Computed values

Within r2SCAN, a HgSb<sub>2</sub>(110) slab (No. 33) is found to have a surface energy γ of 0.19 J/m2.